{"compound": "BaAu2Sn2", "space_group": "No. 129", "method": "r2SCAN", "maximum phonon frequency ω_max at the Gamma point (no NAC) [cm-1]": 145, "lowest optical phonon frequency [cm-1]": -14}